First-principles data

a slab model of the tetragonal HfO2 (001) surface (P42/nmc, free-standing, 7 cation layers) (indexed on a 3.6 × 3.6 × 5.2 Å cell, bare) was studied in HSE06 on r2SCAN+rVV10 geometries (remark: not checked against measurements; the k-mesh can miss a band edge), where its electron affinity (from the bulk band edge, mean of both faces) equals 2.82 eV.